Calculated properties

monoclinic zirconium oxide, Ta at the Zr position, charge 0, spin 1/2, about C1 symmetry, nucleus: Zr with 7 O at 2.06 to 2.27 Å, 3.47 Å from the atom with the most spin | DD-PBE0 on HSE06 geometries (remark: hardly checked against measurements for such a metal; the isotropic part lacks core polarization) | Zr-91 spin-dipolar hyperfine constant A_dip (A∥ = A_iso + 2A_dip): -0.49 MHz